Calculated properties

orthorhombic Cd4HgTe5 (space group No. 44), +1.5% uniaxial strain along [100]; PBEsol (remark: doubtful: the gap is so narrow that the bands may be inverted); mean electron effective mass: 0.03 m_e